When GaNaI2 [P4/mmm] is calculated with r²SCAN+rVV10, the volume is 33.6 Å³ per atom.

When ZnSc2YC [P4/mmm] is calculated with DFT-r2SCAN, the B0 is 91 GPa.